Computed values

Within PBE0@PBE, the (11-20) surface of MgCdZnTe3 (P3m1) (4.5 Å film) is found to have a calculated min. direct gap of 3.763 eV.
Within PBEsol+D3(BJ), a (11-20)-oriented CdZnSe2 surface (R3m) (4.1 Å film) is found to have an E_vac − E_VBM of 5.76 eV.
Within DFT-LDA, SnGeSe2 (Pmc21) (remark: doubtful: it includes the strain energy of another functional's geometry) is found to have a formation energy of -0.30 eV atom⁻¹.
A 2D form of α-germanium monosulfide (4 layers) was studied in rSCAN (remark: doubtful), where its harmonic mean of the directional hole effective masses equals 2.012 m₀.
A neutral H interstitial in HfZr2CN2 (P3m1) (24-atom cell) was studied in r2SCAN meta-GGA, where its maximum host-atom displacement equals 0.102 angstrom.
Neutral V_Sb in In3P2Sb (P3m1) (24-atom cell, from the pure elements) was studied in MACE-MPA-0 (machine-learned potential), where its formation enthalpy equals 1.14 eV.
a (11-20)-oriented RhCo surface (P-6m2) (4.0 Å film) was studied in DFT (PBE), where its N(E) within ~0.2 eV of EF equals 1.354 states/eV per atom, its near-EF spin polarization equals -21.58 % and its largest on-site spin moment equals 2.039 Bohr magnetons.
Within SCAN, a (11-20)-oriented LiInAsCl surface (R3m) (6.3 Å film) (remark: doubtful: it includes the strain energy of another functional's geometry) is found to have a surface energy per unit area of 0.47 J/m2.
TiSi (titanium monosilicide) (Cmmm) was studied in BLYP, where its N(E) within ~0.4 eV of EF equals 0.604 states/eV per atom.
Within PET-OMat-S (machine-learned potential), AlGaSb2 (P-4m2) is found to have a V/N of 30.1 A^3/atom.
Within PET-OMat-S (machine-learned potential), Ti3CoPd2Ge3 (Amm2) is found to have a formation energy of -0.64 eV atom⁻¹.
Ba2ZrPbO6 (P4/mmm) was studied in DFT (PBE), where its unit-cell edge length a equals 6.042 angstrom and its c lattice constant equals 4.293 angstrom.